{"formula": "orthorhombic Cu₅Pd₆Te", "sg": "Immm", "xc": "DFT-r2SCAN", "reflectance (450 nm) [%]": 53, "reflectance (550 nm) [%]": 59, "reflectance (633 nm) [%]": 62, "reflectance (650 nm) [%]": 63}
{"formula": "tetragonal Au₂Mg₄Sr", "sg": "P4₂/mnm", "xc": "DFT-r2SCAN", "reflectance (450 nm) [%]": 73, "reflectance (550 nm) [%]": 77, "reflectance (633 nm) [%]": 76, "reflectance (650 nm) [%]": 77}